Formula; Space group; Method; E_f [eV per atom]
MgReN₂; P6₃/mmc; r2SCAN; -0.43
NaLi₂BO₃; P2₁/m; r2SCAN; -2.32
In2TiWB4O6N4; P312; r2SCAN; -1.82
LaSc₂O₄; Cmcm; r2SCAN; -3.59
Sc6Ta3C6S2Br; P-3m1; r2SCAN; -1.22
Sc₄TeSe₂; Cmcm; r2SCAN+rVV10; -1.40
Cs₆LiGa₄NbS₁₂; C2; r2SCAN; -1.33
Ti₄Pd₂₀AgAu₁₁In₄; P2/m; r2SCAN; -0.44
LaRhC₂; P4₁; r2SCAN; -0.45
NaSc6N2; P-3m1; r2SCAN; -0.93
ReN₂H; R3m; r2SCAN+rVV10; -0.25
Ti16Ge5N12; R3m; r2SCAN; -1.55